First-principles data

formula  system  functional  remark  result
freestanding (100)-oriented ZrO₂ thin film 2 cation layers thick, cut from the ferroelectric orthorhombic Pca2_1 phase  polar axis along c, 2 O per surface replaced by 2 F each, per 26 Å² cell  r2SCAN+rVV10  not checked against measurements  mean nearest-neighbor cation–anion distance in cation layer 1 from the surface (two-face average) 2.101 Å
unsupported 5-cation-layer HfO₂ (111) slab cleaved from the centrosymmetric orthorhombic Pbcn phase  ε_∥ = +1.5% (biaxial), both faces clean, (hkl) in the 4.9 × 5.7 × 5.2 Å setting  r2SCAN+rVV10  not checked against measurements  mean nearest-neighbor cation–anion distance in cation layer 1 from the surface (two-face average) 2.049 Å; mean nearest-neighbor cation–anion distance in cation layer 2 from the surface (two-face average) 2.089 Å; mean nearest-neighbor cation–anion distance in cation layer 3 from the surface (two-face average) 2.088 Å